Computed values

Within r²SCAN+rVV10, the etch step (*Ge)3GeF + HF(g) → (*Ge)2GeF2 + *GeH (HF breaking the Ge-Ge back bond) on H-terminated Ge(111) (one H per surface Ge atom) (computational cell spanning 1.25 nm² in the surface plane) is found to have a newly formed Ge–F bond distance in the product state of 1.76 Å and a newly formed Ge–H bond distance in the product state of 1.54 Å.